According to r2SCAN meta-GGA, Pt<sub>5</sub>Ti<sub>3</sub> (Ibam) has a formation enthalpy of -1.03 eV per atom.